Calculated properties

compound	symmetry	method	off-diagonal fraction κOD/κL at 600 K (BTE, r2SCAN) [%]	κph anisotropy ratio (max/min, 600 K, r2SCAN-BTE)	lattice thermal conductivity along the least conductive direction at 600 K (BTE, r2SCAN) [W/mK]	average relative linewidth ⟨Γ/ω⟩ at 600 K from the r2SCAN phonon Boltzmann equation [%]	average lattice thermal conductivity at 600 K (r2SCAN) [W/mK]
GaAlO3	R32, No. 155	Boltzmann equation in r2SCAN	13.00	1.12	6.56	3.00	6.8